Simulation summary

At the hybrid DFT (HSE06) level, In2SeS in P212121 shows a calculated direct band gap of 2.20 eV. According to r2SCAN+rVV10, B₃ON₂F in Pmmn, orthorhombic has a mean atomic volume of 10 Å³ per atom. At the DFT (r2SCAN) level, Ga2Al3SeI9 in P3 shows a crystallographic density Dx of 3.06 g cm⁻³ and a crystal binding energy relative to isolated atoms of 2.70 eV atom⁻¹. At the DFT (r2SCAN) level, In₂S(02-21) surface in P-3m1, trigonal shows a surface energy per unit area of 0.2 J m⁻². According to r2SCAN+rVV10, Ni₃GaTe₂(0001) surface in R3m, rhombohedral (no spin) has a surface energy per unit area of 0.2 J m⁻². According to HSE06+D3, ZnF₂ in P-3m1, trigonal has a magnetization M of 0.0 μB per atom. According to DD-RSH-CAM with spin-orbit coupling, Hf(TeO₃)₂ in P2₁/c, monoclinic has a calculated Eg^dir − Eg (DD-RSH-CAM) of 0.00 eV. According to r2SCAN+U, Ba₃Mn₇O₁₀ in Pmmm, orthorhombic has a formation energy of -2.2 eV atom⁻¹. According to DFT (r2SCAN), CeSn₇O₁₆ in P2₁/c, monoclinic (temperature: 300) has a lattice thermal conductivity along [001] at 300 K obtained by solving the BTE with r2SCAN force constants of 6.57 W/m-K. According to DFT (r2SCAN), BeS₂ in Pa-3, cubic has a crystallographic density Dx of 2.85 g cm⁻³, an energy above the convex hull of competing phases of 307 meV atom⁻¹ and a crystal binding energy relative to isolated atoms of 3.74 eV atom⁻¹. According to r2SCAN+U, Nb3MoO8 in Cm has a largest atomic magnetic moment of 1.60 Bohr magnetons, a magnetisation μ0M of 0.00 T and a magnetic energy difference ΔE = E_other − EFM (lowest-energy other order) of -41 meV per magnetic atom. At the r2SCANh level, BaAu₂O₄ in I4₁/a, tetragonal shows a magnetization M of 0.0 μB per atom. According to r2SCAN+U, Ca2CuNi2V3O12 in P21/c has a bulk modulus of 101 GPa. At the r2SCAN+rVV10 level, KBeAs in P6₃/mmc, hexagonal shows a calculated E_gap of 1.3 eV. At the DFT (PBEsol) level, Li₂Cu₅S₅ in C2, monoclinic shows a bulk modulus of 86 GPa. At the r2SCAN+rVV10 level, YAgS₂ in P-3m1, trigonal shows a shear modulus of elasticity of 16 GPa and an elastic modulus of 44 GPa. According to r2SCAN+U, CaNi₃O₇ in R-3, rhombohedral has a formation energy of -1.2 eV atom⁻¹. According to r2SCAN+rVV10, HfGaSb in Fdd2, orthorhombic has a magnetization M of 0.0 μB per atom. At the DFT (r2SCAN) level, BeSiS₃ in P-42m, tetragonal shows a phononic thermal conductivity κph parallel to the crystallographic a axis at 300 K from the BTE at the r2SCAN level of 11.88 W/m-K, a r2SCAN lattice thermal conductivity κL in the b direction at 300 K from the phonon Boltzmann equation of 11.88 W/m-K, a lattice thermal conductivity along [001] at 300 K obtained by solving the BTE with r2SCAN force constants of 13.15 W/m-K, a Λ at κ_cum/κL = 0.5 (r2SCAN phonon BTE, 300 K) of 74.5 nm, an isotropic average of the lattice thermal conductivity tensor at 300 K without isotopic disorder (phonon Boltzmann equation, r2SCAN meta-GGA) of 12.54 W/m-K and a fractional four-phonon contribution to the inverse lifetime of heat-carrying phonons at 300 K from Boltzmann transport theory at the r2SCAN level of 7.9 %. According to DFT (r2SCAN), SnO(02-21) surface in R-3, rhombohedral has a surface energy per unit area of 0.3 J m⁻². According to DFT (r2SCAN), MgCoB₄ in Cmmm, orthorhombic has a mean atomic volume of 8 Å³ per atom. According to DFT (r2SCAN), TbNiGeH₂ in P6₃/mmc, hexagonal (remark: 4f moments left out) has a magnetization M of 0.0 μB per atom. According to Boltzmann equation in r2SCAN, with O's mass set to 13, La3BiThO4Te in P4mm (temperature: 300, mass of: O, mass: 13.0) has an average lattice thermal conductivity at 300 K (BTE, r2SCAN) with the atomic mass of one element changed of 6.21 W/m-K, a phonon thermal conductivity κph in the highest-κ direction at 300 K, from the Boltzmann equation with r2SCAN and a modified mass for one element of 8.09 W/m-K, a lattice thermal conductivity along the least conductive direction at 300 K (BTE, r2SCAN, one element's atomic mass modified) of 2.45 W/m-K, a κ_lat anisotropy ratio (max/min) at 300 K from the r2SCAN phonon BTE with mass substitution on a single element of 3.30, a mean phonon thermal conductivity of the isotopically pure crystal at 300 K from the Boltzmann transport equation in r2SCAN, with the mass of one element altered of 6.27 W/m-K and an average frequency-normalised phonon broadening at 300 K from Boltzmann transport in r2SCAN with a modified mass for one element of 1.45 %. According to r2SCAN0, K₂Hf₃O₆(O₂) in P2₁/m, monoclinic (remark: without LO-TO splitting) has a maximum zone-center phonon frequency (no LO-TO splitting) of 976 cm⁻¹. At the the RPA on formation and cohesion (on r2SCAN's orbitals) level, nickeline (NiAs) shows a RPA atomization energy per atom of 3.80 eV atom⁻¹. According to r2SCAN with the gap of HSE06, with independent particles, Sr₃Mg₂CdZn₃Sb₆ in P31m, trigonal (gap: HSE06, wavelength: 365, period: 100, width: 27, height: 150) has a 365 nm refractive index (RI) of the film of 4.05 and a thin-film extinction coefficient (k) at λ = 365 nm of 2.48. At the DFT (r2SCAN) level, monoclinic PdSe₂ shows a magnetization M of 0.0 μB per atom. According to r2SCAN+rVV10, SrZrTe2 in P63/mmc has a magnetization M of 0.0 μB per atom. According to r2SCAN+U, with HSE06's ε∞, LiCr(TeO₃)₂ in P3, trigonal has a static dielectric constant of 9. At the BSE on r2SCAN level, (NO)(PF₆) in P1, triclinic shows an oxygen K-edge XANES linear dichroic signal of 15.52 Mb and an energy of the first O K-edge peak below the conduction band minimum (BSE) of 8.0 eV. At the Meep, on r2SCAN+rVV10 with the gap of HSE06 level, PdPt₃Th₂Se₈ in P-1, triclinic shows an extinction ratio of the wire grid at 248 nm of 46.4 dB and a wire-grid transmittance T at λ = 248 nm of 41 %. According to DFT (r2SCAN), Ca₅Ir₃O₁₂ in P-62m, hexagonal has a formation energy of -2.2 eV atom⁻¹.